DFT results

formula	symmetry	system	functional	remark	substitutional energy [eV]
SiSn	P3m1	Pb substituting for Sn (next to 4 Sn), 1 in 12	DFT-LDA	-	0.4
YScSi2O7	C2, no. 5	Sb replacing Si (Sb(Si)), 1/6 substitution	PET-OMat-S (machine-learned potential)	-	6.4
TiTaSi4	C2, no. 5	Zr replacing Ti (Zr(Ti)), 1/5 substitution	DFT (PBEsol)	-	0.0
ordered Y2Se0.5S0.5Te2	Imm2, no. 44	I replacing Te (I(Te)) (site 1 of 2), 1/12 substitution	DFT-LDA	doubtful: it relaxed to a cell whose proportions differ from the given one's by over 8%	-0.4
B6P5As	Cm	C substituting for P (site 4 of 5), 1 in 15	DFT (PBEsol)	doubtful	2.2
zincblende Si0.5Ge0.5	-	P replacing Ge (P(Ge)), 1/16 substitution	DFT (r2SCAN)	-	0.5
ordered Na0.5Li0.5NbO3	R3, no. 146	H replacing O (H(O)) (4-fold site), 1/24 substitution	DFT (r2SCAN)	-	4.9
CsLiTeO4	I-4, no. 82	Ta replacing Te (Ta(Te)), 1/4 substitution	DFT (PBE)	doubtful	-4.6
ordered Ge1.5Si1.5N4	P-6, no. 174	B replacing Si (B(Si)), 1/6 substitution	PET-OMat-S (machine-learned potential)	-	2.5
CoNi3Si4	Pm, no. 6	Fe replacing Co (Fe(Co)), at a (100) biaxial strain of +2% (ordered structure's axes), site fraction 1/4	DFT (r2SCAN)	doubtful: it includes the strain energy of another functional's geometry	0.6
Pb5S3SeTe	R3m	Al substituting for Pb (site 1 of 5), 1 in 20	DFT (PBEsol)	-	0.0
ordered Ge0.3Si0.7	Cm, no. 8	Al replacing Si (Al(Si)) (site 6 of 7), 1/21 substitution	DFT (r2SCAN)	doubtful: it includes the strain energy of another functional's geometry	0.8
Ga2AlAs2Sb	P3m1, no. 156	Pb replacing Ga (Pb(Ga)) (next to 1 As and 3 Sb), 1/8 substitution	DFT (PBEsol)	doubtful: it includes the strain energy of another functional's geometry	1.5
Ge3SSeTe	-	In replacing Ge (In(Ge)) (next to 3 Se) in a sheet, 1/12 substitution	rev-vdW-DF2	doubtful	-0.5
Li3As	P6/mmm, no. 191	Hg replacing Li (Hg(Li)) (2-fold site), 1/24 substitution	PBE+D3(BJ)	doubtful: it includes the strain energy of another functional's geometry	1.0
double perovskite Ba2CaIrO6	-	Pd replacing Ir (Pd(Ir)), 1/4 substitution	PET-OMat-S (machine-learned potential)	not the ground state	2.4
AlTaCSi	R3m	Sb substituting for Si, 1 in 7	DFT (PBE)	-	0.6
rock-salt TiN	Fm-3m	C substituting for N, 1 in 16	DFT (PBEsol)	-	1.9
ordered Sn0.25Si0.75	P2_1/m, no. 11	Ga replacing Sn (Ga(Sn)), 1/8 substitution	DFT (r2SCAN)	-	-0.9
W2CTa	R-3m, no. 166	In replacing Ta (In(Ta)), 1/7 substitution	SevenNet-l3i5 (machine-learned potential)	-	1.0
β-InSe	-	Cl replacing Se (Cl(Se)), 1/16 substitution	PBE+D3(BJ)	doubtful	0.2
YSc4N5	R-3m, no. 166	O replacing N (O(N)) (site 2 of 3), 1/15 substitution	DFT (PBE)	doubtful: it includes the strain energy of another functional's geometry	-3.0
LaNi2Ge2	I4/mmm, no. 139	Pt replacing Ni (Pt(Ni)), 1/10 substitution	DFT (PBE)	doubtful: it includes the strain energy of another functional's geometry	-0.5
LiAuSn2	P-3m1	In substituting for Li, 1 in 9	DFT-LDA	doubtful: it includes the strain energy of another functional's geometry	0.8